ZrSiO₄ (I4₁/amd), complex formed by Al at the Si position and a missing O atom (AlSi–VO), charge +2, spin 1/2, about C1 symmetry, nucleus: Zr with 8 O at 2.11 to 2.31 Å, 2.18 Å from the atom with the most spin by r2SCAN on HSE06 geometries (remark: the isotropic part lacks core polarization; in a test radical the isotropic part was over 25% off the all-electron value) => anisotropic component (A∥ − A_iso)/2 of the ⁹¹Zr hyperfine tensor -0.82 MHz
monoclinic ZrO₂ (P2₁/c), Sc at the Zr position (ScZr), charge 0, spin 1/2, about C1 symmetry, nucleus: Zr with 7 O at 2.05 to 2.26 Å, 2.26 Å from the atom with the most spin by PBEsol on HSE06 geometries (remark: a lower, rearranged state exists; the isotropic part lacks core polarization) => anisotropic component (A∥ − A_iso)/2 of the ⁹¹Zr hyperfine tensor 0.30 MHz
HfZrO4 (Pc), Al on Zr's site next to N on O's site, polar orthorhombic phase, Hf and Zr in alternate (001) planes, charge +3, spin 1/2, on the O site with 1 Hf and 2 Zr at a mean 2.11 Å, about C1 symmetry, nucleus: Zr with 7 O at 2.09 to 2.30 Å, 3.01 Å from the atom with the most spin by DD-PBE0 on HSE06 geometries (remark: the isotropic part lacks core polarization) => anisotropic component (A∥ − A_iso)/2 of the ⁹¹Zr hyperfine tensor -1.09 MHz